Crystal, System, Method, Remark, Result
reaction C2H6* → 2 CH3* on Mo/N-terminated β-Mo2N(001), -, r2SCAN+rVV10//rev-vdW-DF2, not checked against measurements, reaction energy (each species adsorbed separately) -0.08 eV
Cu2O(100) slab with 5.6 bridge-bonded OH per nm² (native Cu oxide model), "reaction O-H* + WF6 → O-WF5* + HF, 1.43 nm² cell", r2SCAN+rVV10, not checked against measurements, reaction energy (from the separated reactants to the adsorbed products) -1.51 eV; reaction energy (from the separated reactants to the separated products) -0.84 eV; desorption energy of the gaseous product 0.68 eV
otherwise H-covered Si(001)-2×1 under +1.5% in-plane strain, "reaction Cl* + H* → HCl(g) (recombinative desorption) at the two atoms of one dimer (Si-Cl and Si-H), 2.44 nm² cell", HSE06-D3(BJ)//r2SCAN+rVV10 with a ωB97M-V cluster correction, not checked against measurements; a bare dimer is flat rather than buckled in some state; on this stretched face a flat dimer may be lower, reaction energy (to the separated products) 3.12 eV
the reaction SiHF3* → SiHF2* + F* on Rh(111), -, rev-vdW-DF2, not checked against measurements, reaction energy (each species adsorbed separately) 0.69 eV
surface reaction C5* (ring) → CCCCC* on Ru(10-15), ring-C5: a ring of bare carbon atoms, r2SCAN+rVV10//rev-vdW-DF2, not checked against measurements, reaction energy (each species adsorbed separately) -2.08 eV
Mo(110) with its terrace covered by 0.9 F per nm², "etch step *MoF2 + *F → MoF3(g) (the Mo is an adatom, and takes F from the terrace), 1.12 nm² cell", RPBE//r2SCAN+rVV10, not checked against measurements; a structure isn't fully relaxed; its electronic state is in doubt, "reaction energy (to the adsorbed products, before desorption) 0.74 eV"
Si0.5Ge0.5(100) (2×1) reconstruction with one Cl on each atom of the dimers, "etch step (*Ge)2GeCl2 → the surface without it + GeCl2(g) (GeCl2 leaving; once the site has reacted with 1 Cl2), at a site where one Ge atom starts bonded to Cl at 2.14, Cl at 2.25, Ge at 2.43, Ge at 2.53 Å, 1.22 nm² cell", r2SCAN+rVV10, this method missed its lab check on desorption; includes the strain of a crowded layer; one random arrangement of the alloy, reaction energy (to the separated products) 0.80 eV; desorption energy of the gaseous product 0.31 eV
reaction Ir(acac)(CO)* → Ir(CO)* + acac* on Si-terminated IrSi(011) (axes b < a < c), acac: acetylacetonate, optB88-vdW//rev-vdW-DF2, this method puts whole depositions too far uphill, reaction energy (each species adsorbed separately) 0.17 eV
non-crystalline HfO2 with 6.7 surface OH groups per square nanometer, "reaction O-H* + Hf(NMe2)4 → O-Hf(NMe2)3* + HNMe2 (Hf(NMe2)4 = tetrakis(dimethylamido)hafnium) at a full inhibitor layer of trimethoxy(propyl)silane (bound by Si(nPr)(OMe)3 + H* → SiC5H13O2* + CH4O; 2.5 per nm²), less one molecule per cell,, 1.19 nm² cell", r2SCAN+rVV10, not checked against measurements; one patch of a glass that a learned potential made, reaction energy (from the separated reactants to the adsorbed products) -0.89 eV; reaction energy (from the separated reactants to the separated products) -0.34 eV
"β-Si3N4(0001), surface coverage 6.0 NH2 nm⁻² and 6.0 NH nm⁻²", "reaction N-H* + HfCl4 → N-HfCl3* + HCl (first ligand exchange), 1.50 nm² cell", HSE06-D3(BJ)//r2SCAN+rVV10, not checked against measurements, "reaction energy (from the separated reactants to the separated products) -0.41 eV; reaction energy (from the separated reactants to the separated products, at the best site found) -1.01 eV; reaction energy (from the separated reactants to the adsorbed products, before desorption) -0.86 eV; desorption energy of the gaseous product 0.45 eV"
the reaction C2H6* → C2H5* + H* on Si-terminated ZrSi2(021) (axes c < a < b), -, rev-vdW-DF2, not checked against measurements, reaction energy (each species adsorbed separately) -0.79 eV
CH3CH(CH3)NC(CH3)NC(CH3)CH3(a) → CH3CH(CH3)NC(CH3)NC(CH2)CH3(a) + H(a) on NiAl(110)-Al/Ni, -, rev-vdW-DF2, not checked against measurements, reaction energy (each species adsorbed separately) -0.15 eV